Calculated properties

We ran PET-OMat-S (machine-learned potential) on orthorhombic VCr5RhNi [Pmm2, orthorhombic] and found that its V/N is 12.1 A^3/atom. We ran r2SCAN+D3(BJ) on cubic CS2 [Pa-3, cubic] and found that its V/N is 26.3 A^3/atom. We ran BEEF-vdW on YNi2C2 [Fddd] and found that its V/N is 11.7 A^3/atom. When monoclinic Sc4PAsBi2 [P2/m, monoclinic] (under biaxial strain of -2% in the (010) plane) is calculated with DFT-r2SCAN, the V/N is 22.6 A^3/atom. We ran DFT-HSE06 on MgZn4STe4 [I-4m2] (+3% uniaxial strain along [110]) and found that its V/N is 28.1 A^3/atom. We ran SevenNet-0 (machine-learned potential) on AlCu7 [P2/m] and found that its V/N is 12.1 A^3/atom. When Cr3Si-type V3Ni is calculated with DFT-PBEsol, the V/N is 12.3 A^3/atom. When monoclinic Co3AgCu4 [P2/m, monoclinic] is calculated with DFT-PBEsol, the V/N is 11.7 A^3/atom.